DFT results

formula; system; theory; remark; result
amorphous-phase In2O3; "O atom (of a hydroxyl; neighbours In at 2.10 Å (which has 4 O), In at 2.13 Å (5 O); H at 0.983 Å; 0.98 Å from the defect) at interstitial H (charge +1; as a hydroxyl; nearest metals In at 2.7 Å, In at 2.8 Å, In at 3.1 Å, In at 3.2 Å and In at 3.2 Å)"; HSE06 ΔSCF on r2SCAN geometries; "a learned potential made the glass; includes a lasting rearrangement of the glass; without the cell's charged background, about 0.2 eV higher per unit of positive charge"; O 1s core-level shift (CLS) from the mean O binding energy in the pristine film 1.92 eV
atomic S on beta-Si3N4(0001) with 6.0 NH2/nm² and 6.0 NH/nm²; θ = 0.67 nm⁻²; r2SCAN+rVV10; at best metastable, as a reacted form is lower in r2SCAN+rVV10; "minimum S-N distance between adsorbate S and surface N 1.82 Å; shortest H···S hydrogen-bond distance (surface N-H donor) 2.63 Å"